HSE06 gives $\mathrm{Vac_{Se}}^{0}$ (site 1 of 3) in Ag$_3$BiSe$_4$ (space group Pmn2$_1$, No. 31) (32-atom cell) (remark: doubtful: the cells may differ in a second way, such as a distortion that only some of them made, so their differences needn't come from the stated change) an electronic density of states near the Fermi level (within about 0.4 eV) of 0.433 states/eV per atom.

vdW-DF3-opt2 predicts that AuZn$_5$ (space group P2$_1$/m, No. 11) has an electronic density of states near the Fermi level (within about 0.4 eV) of 0.263 states/eV per atom.

HSEsol predicts that B2 CoAl (space group Pm-3m, No. 221) has an electronic density of states near the Fermi level (within about 0.4 eV) of 0.221 states/eV per atom.

HSE06 gives Au substituting for Ti in TiS (space group P-6m2) (1 in 18) an electronic density of states near the Fermi level (within about 0.4 eV) of 0.222 states/eV per atom.

GGA-PBEsol gives $\mathrm{Hg_{Au}}$ in AuZnGe (space group F-43m, No. 216) (1 in 8) an electronic density of states near the Fermi level (within about 0.4 eV) of 0.282 states/eV per atom.

r²SCAN gives $\mathrm{Gd_{Nb}}$ (8-fold site) in Nb$_5$Si$_3$ (space group P6$_3$/mcm, No. 193) (1 in 20) an electronic density of states near the Fermi level (within about 0.4 eV) of 0.685 states/eV per atom, a spin polarization near E$_F$ of -1.23 %, a total magnetization of the cell of 8.155 Bohr magnetons and a maximum local spin moment of 7.087 Bohr magnetons.

vdW-DF predicts that $\mathrm{Mo_{Sc}}$ (next to 3 C) in Sc$_8$C$_3$O (space group R-3m, No. 166) (1 in 16) has an electronic density of states near the Fermi level (within about 0.4 eV) of 0.694 states/eV per atom.

GGA-PBEsol predicts that $\mathrm{Vac_{Al}}^{0}$ (9-fold site) in BaPtAl$_6$ (space group P4/mmm, No. 123) (32-atom cell) has an electronic density of states near the Fermi level (within about 0.4 eV) of 0.361 states/eV per atom.

AM05 gives BaNiRuGe$_2$ (space group I-4m2, No. 119) an electronic density of states near the Fermi level (within about 0.4 eV) of 0.401 states/eV per atom.

r²SCAN predicts that $\mathrm{Sc_{Mo}}$ (site 1 of 3) in Mo$_3$SnS$_7$Te (space group P3m1, No. 156) (1 in 9) has an electronic density of states near the Fermi level (within about 0.4 eV) of 0.157 states/eV per atom.

GGA-PBEsol gives Ti$_8$C$_5$ (space group R-3m, No. 166) an electronic density of states near the Fermi level (within about 0.4 eV) of 0.505 states/eV per atom.

HSE06 gives Hf$_2$TaMoSi$_2$ (space group Pmn2$_1$, No. 31) an electronic density of states near the Fermi level (within about 0.4 eV) of 0.201 states/eV per atom.

TASK predicts that $\mathrm{Vac_{B}}^{0}$ in IrB (space group P6$_3$/mmc, No. 194) (32-atom cell) has an electronic density of states near the Fermi level (within about 0.4 eV) of 0.254 states/eV per atom.

HSE12 gives $\mathrm{Al_{Sc}}^{0}$ in CaScPt$_2$Al (space group I-4m2, No. 119) (25-atom cell) an electronic density of states near the Fermi level (within about 0.4 eV) of 0.373 states/eV per atom.

r2SCAN+SOC gives $\mathrm{Vac_{Sn}}^{0}$ in RhPtPdSn (space group Pmmm, No. 47) (32-atom cell) an electronic density of states near the Fermi level (within about 0.4 eV) of 0.852 states/eV per atom.

HSE06 gives $\mathrm{Mg_{Hf}}$ in HfB$_2$ (space group P-3m1, No. 164) (1 in 18) an electronic density of states near the Fermi level (within about 0.4 eV) of 0.061 states/eV per atom.

GGA-PBEsol predicts that $\mathrm{Co_{Ni}}$ in Na$_2$TiNi$_2$S$_4$ (space group P-1, No. 2) (1 in 6) has an electronic density of states near the Fermi level (within about 0.4 eV) of 0.579 states/eV per atom, a spin polarization near E$_F$ of -14.54 %, a total magnetization of the cell of 2.827 Bohr magnetons and a maximum local spin moment of 1.297 Bohr magnetons.

TM gives BaPt2Cd4 (space group P42/mnm) an electronic density of states near the Fermi level (within about 0.4 eV) of 0.377 states/eV per atom.

HSE12s gives $\mathrm{C_{O}}$ in La$_2$ZnO$_2$ (space group I4/mmm, No. 139) (1 in 10) an electronic density of states near the Fermi level (within about 0.4 eV) of 0.274 states/eV per atom.

r2SCAN+rVV10 gives SrIrZnSn (space group R3m, No. 160) an electronic density of states near the Fermi level (within about 0.4 eV) of 0.407 states/eV per atom.

LAK predicts that $\mathrm{B_{N}}$ in delta-WN (12.5% B) has an electronic density of states near the Fermi level (within about 0.4 eV) of 0.447 states/eV per atom.

GGA-PBEsol predicts that Fe$_4$CoNi$_3$ (space group I4/mmm, No. 139) has an electronic density of states near the Fermi level (within about 0.4 eV) of 1.063 states/eV per atom, a spin polarization near E$_F$ of -15.82 % and a maximum local spin moment of 2.528 Bohr magnetons.

r2SCAN+rVV10 gives $\mathrm{Si_{Sn}}^{0}$ (next to 1 C) in Sn$_2$Si$_4$C$_3$Ge$_3$ (space group Pm, No. 6) (24-atom cell) an electronic density of states near the Fermi level (within about 0.4 eV) of 0.203 states/eV per atom.

HSE06 gives SnSi$_3$CGe$_3$ (space group Pm, No. 6) an electronic density of states near the Fermi level (within about 0.4 eV) of 0.041 states/eV per atom.

r2SCAN+SOC predicts that Sc$_3$Ag$_4$Ge$_2$ (space group P31m, No. 157) has an electronic density of states near the Fermi level (within about 0.4 eV) of 0.441 states/eV per atom.

HSE12s predicts that PdNiCu (space group I4mm) has an electronic density of states near the Fermi level (within about 0.4 eV) of 0.279 states/eV per atom, a spin polarization near E$_F$ of -26.19 % and a maximum local spin moment of 1.468 Bohr magnetons.

r²SCAN predicts that Fe$_7$PtNi$_6$ (space group P4/mmm, No. 123) has an electronic density of states near the Fermi level (within about 0.4 eV) of 0.624 states/eV per atom, a spin polarization near E$_F$ of -55.02 % and a maximum local spin moment of 2.939 Bohr magnetons.

r²SCAN predicts that NbCo$_3$ (space group P3m1, No. 156) (remark: not the ground state) has an electronic density of states near the Fermi level (within about 0.4 eV) of 1.134 states/eV per atom, a spin polarization near E$_F$ of -32.11 % and a maximum local spin moment of 1.798 Bohr magnetons.

r2SCAN+rVV10 gives $\mathrm{Vac_{Mo}}^{0}$ (site 1 of 2) in NbWMo$_2$C$_2$ (space group P2$_1$, No. 4) (24-atom cell) an electronic density of states near the Fermi level (within about 0.4 eV) of 0.458 states/eV per atom.

LDA gives a neutral Nb-on-Al antisite (site 6 of 6) in TaNb3Al12 (space group P2/m) (32-atom cell) an electronic density of states near the Fermi level (within about 0.4 eV) of 0.264 states/eV per atom.

HSE06 predicts that Au substituting for Mo in Mo2GaC MAX phase (space group P63/mmc) (1 in 16) has an electronic density of states near the Fermi level (within about 0.4 eV) of 0.390 states/eV per atom.

TM predicts that $\mathrm{Ge_{As}}$ in MgPd$_7$As$_2$Te$_2$ (space group I4/mmm, No. 139) (1 in 4) has an electronic density of states near the Fermi level (within about 0.4 eV) of 0.429 states/eV per atom.